First-principles data

crystal & space group & case & method & remark & result \\
\hline
Ti$_4$La$_3$CaO$_{12}$ & Pm, No. 6 & neutral missing O atom (v$_{\mathrm{O}}$) (site 2 of 8), 40 atoms/cell & r2SCAN & - & maximum atomic displacement in the host lattice 0.112 Å \\
PbSnS2 & C2/m & (010) surface, 12.3 Å film & r2SCAN & doubtful: the cells may differ in a second way, such as a distortion that only some of them made, so their differences needn't come from the stated change & surface energy σ 0.15 J/m² \\